First-principles data

When hexagonal BaNi2Al9 in P6/mmm (structure optimized with r2SCAN) is calculated with HSE, the average Fermi velocity is 7.18 ×10⁵ m/s.

We ran LAK on tetragonal trinickel phosphide (Ni3P) in I-4 (structure optimized with r2SCAN) and found that its average Fermi velocity is 2.44 ×10⁵ m/s.

When orthorhombic YRuB2 in Pnma (after r2SCAN structural relaxation, unit cell with b < a < c) is calculated with r2SCAN + SOC, the average Fermi velocity is 1.90 ×10⁵ m/s.

We ran GGA-PBEsol on triclinic BiPd2O4 in P-1 (relaxed using the r2SCAN functional, a the shortest axis and c the longest) (remark: it has a gap, or nearly one, in some functional, so may be no metal) and found that its average Fermi velocity is 1.97 ×10⁵ m/s.

We ran r²SCAN on orthorhombic RbHg2 in Imma (relaxed using the r2SCAN functional, a the shortest axis and c the longest) and found that its average Fermi velocity is 5.98 ×10⁵ m/s.

When orthorhombic YRhGa in Pnma (after r2SCAN structural relaxation, unit cell with b < a < c) is calculated with HSE, the average Fermi velocity is 5.26 ×10⁵ m/s.

When hexagonal BaIr2In9 in P6/mmm (structure optimized with r2SCAN) is calculated with r2SCAN + SOC, the average Fermi velocity is 6.44 ×10⁵ m/s.

We ran LAK on orthorhombic LuPt2Si in Pnma (r2SCAN-relaxed structure, c < b < a) and found that its average Fermi velocity is 4.65 ×10⁵ m/s.

When YPtGe in Pnma (r2SCAN structure, axes b < a < c) is calculated with r²SCAN, the average Fermi velocity is 5.97 ×10⁵ m/s.

When hexagonal La3MgBi5 in P63/mcm (structure optimized with r2SCAN) is calculated with GGA-PBEsol (remark: without dispersion, so weakly bound layers or chains may lie too far apart), the average Fermi velocity is 4.11 ×10⁵ m/s.

When orthorhombic LiSr2Ge3 in Fmmm (relaxed using the r2SCAN functional, a the shortest axis and c the longest) is calculated with r2SCAN + SOC, the average Fermi velocity is 3.32 ×10⁵ m/s.

We ran LAK on Ti2GaC MAX phase in P63/mmc (structure optimized with r2SCAN) and found that its average Fermi velocity is 5.38 ×10⁵ m/s.

When hexagonal Pt2B in P63/mmc (structure optimized with r2SCAN) is calculated with r2SCAN + SOC (remark: the lattice has imaginary phonons at 295 K in one or more functionals), the average Fermi velocity is 5.41 ×10⁵ m/s.

We ran r2SCAN + SOC on Li7Ge2 in Cmmm (r2SCAN structure, axes c < a < b) and found that its average Fermi velocity is 6.16 ×10⁵ m/s.

When orthorhombic Y3Rh2Si3 in Cmcm (relaxed using the r2SCAN functional, a the shortest axis and c the longest) is calculated with HSE, the average Fermi velocity is 3.43 ×10⁵ m/s.

We ran LAK on rhombohedral distrontium nitride (Sr2N) in R-3m (structure optimized with r2SCAN) (remark: without dispersion, so weakly bound layers or chains may lie too far apart) and found that its average Fermi velocity is 5.33 ×10⁵ m/s.

We ran GGA-PBEsol on Chevrel phase LiMo6Se8 in R-3 (r2SCAN structure) and found that its average Fermi velocity is 1.76 ×10⁵ m/s.

We ran GGA-PBEsol on rhombohedral silver antimony ditelluride (structure optimized with r2SCAN) (remark: without dispersion, so weakly bound layers or chains may lie too far apart; the lattice has imaginary phonons at 295 K in one or more functionals) and found that its average Fermi velocity is 6.38 ×10⁵ m/s.

When orthorhombic SrSn in Cmcm (after r2SCAN structural relaxation, unit cell with c < a < b) is calculated with HSE, the average Fermi velocity is 5.91 ×10⁵ m/s.

When hexagonal La5Pb3As in P63/mcm (structure optimized with r2SCAN) is calculated with r²SCAN (remark: its Fermi surface is small, so slight doping could change this greatly), the average Fermi velocity is 2.05 ×10⁵ m/s.

When cubic Sc2Pd in Fd-3m (structure optimized with r2SCAN) is calculated with r2SCAN + SOC (remark: it has a gap, or nearly one, in some functional, so may be no metal), the average Fermi velocity is 1.02 ×10⁵ m/s.

We ran LAK on tetragonal elemental magnesium (Mg) in I4/mmm (structure optimized with r2SCAN) (remark: in the main functional it relaxed into a higher symmetry; the lattice has imaginary phonons at 295 K in one or more functionals) and found that its average Fermi velocity is 13.1 ×10⁵ m/s.

When Ru2P in Pnma (r2SCAN structure, axes b < a < c) is calculated with HSE, the average Fermi velocity is 3.13 ×10⁵ m/s.

When ScOs3B4 in Cmcm (r2SCAN structure, axes a < c < b) is calculated with LAK, the average Fermi velocity is 4.45 ×10⁵ m/s.